| compound | space group | case | theory | remark | ω_max(Γ) [cm⁻¹] |
|---|---|---|---|---|---|
| B2 nickel monoaluminide | - | +3.6% [001] uniaxial strain, lateral dimensions fixed | MACE-MPA-0 (machine-learned potential) | without LO-TO splitting | 253 |
| Co2FeTl | Fm-3m | - | SevenNet-l3i5 (machine-learned potential) | without LO-TO splitting | 178 |
| SrAs2O6 | #162 | at 4 GPa | DFT (LDA) | without LO-TO splitting | 763 |
| PbNi4BaSi2 | #187 | - | SevenNet-0 (machine-learned potential) | without LO-TO splitting | 333 |